First-principles data

Formula, Case, Theory, Remark, Result
free-standing (010) slab of polar orthorhombic (Pca21) ZrO2 with 6 cation layers, "polar axis: c, adsorbed H2O: 4 per face, cell area: 27 Å²", HSE06 on r2SCAN+rVV10 geometries, this method missed its lab check; some molecules are loosely bound and turn easily; sensitive to the arrangement of H; the k-mesh can miss a band edge, "ionization energy from the bulk VBM at the surface with the higher vacuum level 8.57 eV; IP (bulk VBM, lower-vacuum-level side) 7.04 eV"
free-standing (001) slab of polar orthorhombic (Pca21) Hf0.5Zr0.5O2 with 3 cation layers, "polar axis c, Hf and Zr in alternate planes, 1×2 cell, with 1 × (O²⁻ added on the positive face and O²⁻ taken off on the negative face) per 53 Å² cell, faces named by its polarization as cut", r2SCAN+rVV10, "not checked against measurements; the film left that phase as it relaxed, and what it became depends on the search; the k-mesh can miss a band edge", ionisation energy of the positively polarised face 7.84 eV; ionisation potential at the negatively polarised face 7.40 eV; electron affinity (EA) on the face with positive polarisation charge 3.58 eV; EA (negative polar face) 3.14 eV; theoretical band gap Eg (counting any surface states) 4.3 eV
free-standing (001) slab of polar orthorhombic (Pca21) HfO2 with 6 cation layers, "[001] polar axis, fluorine replacing oxygen 2 for 1, 2 O replaced per 26 Å² on each face, face polarity from the unrelaxed cut", one-shot HSE06 on r2SCAN+rVV10 orbitals and geometries, "not checked against measurements; the film left that phase as it relaxed, and what it became depends on the search; the k-mesh can miss a band edge", ionisation energy of the positively polarised face 8.49 eV; ionisation potential at the negatively polarised face 8.49 eV; electron affinity (EA) on the face with positive polarisation charge 2.57 eV; EA (negative polar face) 2.57 eV; theoretical band gap Eg (counting any surface states) 5.9 eV